Computed values

CaLa2In3 [P-3m1]; r2SCAN+rVV10; ΔHf: -0.6 eV per atom
Be2SnGeP4 [I-4]; r2SCAN+rVV10; ΔHf: -0.3 eV per atom
YNiB4 [I4/mmm]; r2SCAN+rVV10; ΔHf: -0.6 eV per atom
AgCd2InS4 [Pmn21]; DFT (r2SCAN); ΔHf: -0.7 eV per atom
LiNdO2 [P21/c]; hybrid DFT (HSE06); ΔHf: -2.9 eV per atom
AuBi [P63/mmc]; r2SCAN+rVV10; ΔHf: 0.0 eV per atom
Sr2ZnAsP [Pmmn]; r2SCAN+rVV10; ΔHf: -1.1 eV per atom
Sc3MgIn4 [I4/mmm]; DFT (r2SCAN); ΔHf: -0.5 eV per atom